Formula; Space group; System; Method; Remark; Surface energy σ [J/m^2]; experiment
BaLa3Te4; Pm-3m; (100) surface; r2SCAN+rVV10; -; 0.54; -
fluorite-type lanthanum dihydride; -; (110) slab; r2SCAN+rVV10; -; 1.05; -
rock-salt ruthenium monohydride; -; (111) slab; r2SCAN+rVV10; -; 2.16; -
PtSm2Ge3; Pmm2; (111) slab; DFT-r2SCAN; -; 0.92; -
half-Heusler CdLiAs; F-43m; (110) slab; r2SCAN+rVV10; -; 0.70; -
AlLaBa; Cmcm; (010) slab; DFT-PBE; -; 0.22; -
ZnIr2Zr2; Immm; (101) slab; DFT-r2SCAN; -; 1.83; -
demicheleite-(Br) (bismuth sulfide bromide); Pnma; (100) slab; r2SCAN+rVV10; -; 0.27; -
Sn2NiBa; Cmcm; (130) slab, non-spin-polarized; DFT-r2SCAN; -; 0.74; -
fcc scandium; -; (331) slab; DFT-PBE; -; 1.24; -
Rh3Ce; Pm-3m; (110) slab; DFT-PBE; -; 1.75; -
Cu3Au-type InLa3; -; (110) slab; DFT-PBE; -; 0.91; -
B2 CuPd; -; (100) slab; DFT-r2SCAN; -; 1.90; -
θ-TaN; P-6m2; (10-10) surface; r2SCAN+rVV10; -; 3.43; -
RuNiYGe2; I-4m2; (103) slab, non-spin-polarized; DFT-r2SCAN; -; 1.32; -
YLuO2Cl2; P4mm; (001) slab; DFT-r2SCAN; -; 0.16; -
Zn2PtZr; Fm-3m; (110) slab; DFT-r2SCAN; -; 1.44; -
AgTe; Fm-3m; (311) slab; DFT-r2SCAN; -; 0.30; -
cooperite (platinum monosulfide); -; (101) slab; r2SCAN+rVV10; -; 1.15; -
VNbCs2O6; P2_1/m; (10-2) slab; r2SCAN+rVV10; perhaps lowered by a distortion; 0.34; -
CuPd2LiH2; Cmmm; (131) slab; r2SCAN+rVV10; -; 1.18; -
HfGeS; P4/nmm; (001) slab; DFT-r2SCAN; -; 0.51; -
Ir3AcB2; P6/mmm; (10-11) slab; DFT-r2SCAN; -; 1.19; -
SnCoTh; P-62m; (11-21) slab, non-spin-polarized; r2SCAN+rVV10; -; 1.44; -
CaAu12Pb3Bi2; P3m1; (0001) surface, another cut; DFT-r2SCAN; -; 0.66; -
InBaSiH; P3m1; (01-12) slab; r2SCAN+rVV10; may be polar; 0.92; -
ScBeAlC2; P2/m; (201) surface; DFT-r2SCAN; -; 1.52; -
AlTm2Si2; Immm; (011) slab; DFT-r2SCAN; -; 1.31; -
La5P4Se; Immm; (011) surface; r2SCAN+rVV10; -; 1.05; -
body-centered tetragonal indium; -; (001) slab; DFT-PBE; -; 0.33; In (I4/mmm): mean surface energy 0.63 J/m² (generally measured just below melting point)
Tc3Hf4Li2; I4/mmm; (001) slab; r2SCAN+rVV10; -; 0.52; -
Al3CoO6; Pc; (11-1) slab, non-spin-polarized; DFT-r2SCAN; -; 1.91; -